DFT-PBEsol run on HfGeSi₂O₈ [I-4m2], -3% biaxial strain in the (001) plane, other dimensions held finished: orientationally averaged effective hole mass (harmonic average) = 1.770 m_e, average in-plane normal stress (+ tensile, − compressive) = -17.25 GPa